{"formula": "an NbOI2-type monolayer of NbOCl2", "case": "at -1% biaxial strain, in a form with no polar shift, on the polar form's lattice", "xc": "r²SCAN+rVV10", "remark": "not checked against measurements", "total energy minus that of the polar form [meV per 8-atom cell]": 8.18}
{"formula": "single layer of NbOI₂-type NbOBr₂", "case": "at +2% strain along the halogen-bridged axis with the other axis held, in a form with no polar shift, on the polar form's lattice", "xc": "r²SCAN+rVV10", "remark": "not checked against measurements", "total energy minus that of the polar form [meV per 8-atom cell]": 27.30}
{"formula": "single layer of NbOI₂-structured TaOClBr with Cl and Br alternating on the bridging sites and the metal atoms paired across Cl", "case": "high-symmetry nonpolar form, at the FE lattice parameters", "xc": "r²SCAN+rVV10", "remark": "not checked against measurements; it has no polar well", "total energy minus that of the polar form [meV per 8-atom cell]": 0.0}
{"formula": "single layer of NbOI₂-structured TaOClI with Cl and I alternating on the bridging sites and the metal atoms paired across Cl", "case": "with the ferroelectric distortion removed, cell fully relaxed", "xc": "LDA", "remark": "not checked against measurements; it has no polar well", "total energy minus that of the polar form [meV per 8-atom cell]": 0.0}